Compound & Space group & Functional & Bulk modulus [GPa] \\
\hline
La$_{4}$PTe$_{3}$ & Cmmm, No. 65 & r2SCAN+rVV10 & 63 \\
La$_{8}$Ge$_{5}$P & I$\bar{4}$, No. 82 & r²SCAN & 54 \\
Pd$_{4}$ZnAl$_{3}$ & R$\bar{3}$m, No. 166 & r²SCAN & 167 \\
Ti$_{2}$FeCoSb$_{2}$ & P$\bar{4}$m2, No. 115 & r²SCAN & 129 \\
Mg6Sn2Si & Immm & r²SCAN & 50 \\
Na$_{2}$HPO$_{4}$ & P2$_{1}$/c, No. 14 & r²SCAN & 49 \\
CuScSnSe3 & P21/m & r²SCAN & 43 \\
La$_{2}$RhCuGe$_{2}$ & P$\bar{6}$m2, No. 187 & r²SCAN & 91 \\
V$_{2}$MoTe$_{6}$ & C2/m, No. 12 & r2SCAN+rVV10 & 33 \\
Ru2ZnB & Cmcm, orthorhombic & r²SCAN & 241 \\
Er$_{4}$RhIn & F$\bar{4}$3m, No. 216 & r²SCAN & 70 \\
TiTaFe$_{2}$ & Fm$\bar{3}$m, No. 225 & r²SCAN & 170 \\